DFT results

Compound; Space group; Method; Result
Be11SiB2C4; No. 156; r2SCAN+rVV10; calculated bandgap energy 0.0 eV
MnCoNiAs; No. 129; DFT-r2SCAN; atomic volume 12 Å3/atom